Simulation summary

Q: What does r2SCAN+rVV10 give for the etch step (*Si)2(*SiCl)SiCl + Cl(g) → (*Si)2SiCl2 + *SiCl• (Cl• breaking the Si-Si dimer bond; biaxially strained by +2%) on Si(100) 2×1 with both atoms of every dimer bearing one Cl (1.23 nm² surface cell)?
A: The length of the Si–Cl bond formed in the reaction, in the product geometry is 2.07 Å.

Task: estimate the r²SCAN result for the Mg_Si-v_Si associate in 4H-CSi (both defects at cubic (k) sites of the Si sublattice, net magnetic moment 0 μB at q = 0 and 1 μB at q = -1, not the lowest-energy form but a metastable one at q = 0) (remark: the same atoms are lower as another defect; may be a broken-symmetry spin state; such energies were too low in their lab check).
Answer: vertical emission energy for radiative electron capture at charge state 0 1.91 eV, vertical photoionisation energy for electron release from charge state -1 2.37 eV, vertical optical emission energy, defect to valence band, charge -1 before capture 0.23 eV and vertical absorption energy for exciting a valence band electron to the defect at charge 0 0.69 eV